Computed values

Within r²SCAN ΔSCF on r²SCAN+rVV10 geometries, a surface O atom (bonded to H and Hf, and to Al of the adsorbate; donating an H bond to O; 0.2 Å below the adsorbate-free surface's top heavy atom) beside the adsorbed product of the step O-AlMe2* + H2O → O-AlMe(OH)* + CH4 (earlier: AlMe3 monomer binds at O-H and loses Me as CH4) on amorphous HfO2 with 6.7 OH per nm² (coverage 0.84 per nm²) (remark: its lab check passed, but had no case like this; one small patch, and a learned potential made the glass; the product may have lower forms) is found to have an EB(O 1s) (adsorbate-free surface E_vac = 0, calibrated to one experimental line) of 536.27 eV, a ΔBE(O 1s) vs. the substrate peak of 1.92 eV, an O 1s initial-state shift vs. the substrate line of 0.61 eV and a final-state contribution to the O 1s core-level shift relative to the substrate peak of 1.31 eV.